First-principles data

crystal, symmetry, method, calculated least direct gap with spin-orbit coupling [eV], expt.
Rb2Cd2Po2S, No. 12, r2SCAN+rVV10, 0.86, -
TeSe2, C2/m, r2SCAN+rVV10, 1.16, -
Sn2O(CO3), No. 19, r2SCAN, 3.68, -
Sr5Al2Sb6, No. 55, r2SCAN+rVV10, 0.28, -
AgPtAuF6, No. 163, r2SCAN, 0.97, -
Sr2TeSe, No. 160, r2SCAN+rVV10, 2.58, -
Na4PbCl6, Cmcm, r2SCAN, 3.90, -
PbPdH2F8, C2/m, r2SCAN+rVV10, 2.24, -
KIn2PaCl8, No. 10, r2SCAN+rVV10, 0.73, -
Li2SrCaI6, No. 146, r2SCAN+rVV10, 4.50, -
Rb2K3NpO6, No. 12, r2SCAN, 1.26, -
Cs2Tl3F5, C2/m, r2SCAN, 2.73, -
Rb3KTl2H6, No. 164, r2SCAN, 2.37, -
ZrAuAl, No. 216, r2SCAN, 0.61, -
cubic potassium bismuthide, No. 225, r2SCAN+rVV10, 0.38, -
NaCaHgBi, F-43m, r2SCAN+rVV10, 0.07, -
AgHg2PaBr6, No. 164, r2SCAN+rVV10, 0.96, -
ZnPtCl6, No. 5, r2SCAN+rVV10, 2.26, -
CaAgPaS4, No. 74, r2SCAN+rVV10, 1.63, -
Pb3(BO3)2, No. 12, r2SCAN+rVV10, 3.04, -
CaThBr6, No. 12, r2SCAN+rVV10, 4.12, -
CsSb(PO4)2, No. 148, r2SCAN, 4.23, -
C12H11IN2S, No. 9, r2SCAN+rVV10, 2.98, -
CsSrIrH6, P312, r2SCAN, 2.50, -
Sr4PbSe5, No. 87, r2SCAN+rVV10, 2.02, -
La2ZrTe5, No. 62, r2SCAN+rVV10, 0.42, -
hexagonal close-packed xenon, -, r2SCAN+rVV10, 6.40, "Xe (fcc, Fm-3m): band gap = 9.3 eV"
K2Hf(PO4)2, No. 147, r2SCAN, 5.80, -
HfTaN3, No. 62, r2SCAN, 0.26, -
CaAg2SnS4, No. 23, r2SCAN, 1.37, -
CsK2NpO5, No. 71, r2SCAN, 1.04, -
Cs2SrPbCl6, No. 225, r2SCAN+rVV10, 3.95, -